Compound & Symmetry & Case & Functional & E$_{vac}$ − E$_F$ [eV] \\
\hline
Ru3RhAl4 & I4/mmm & (100) surface, 6.3 Å film & HSE06 hybrid DFT & 4.8 \\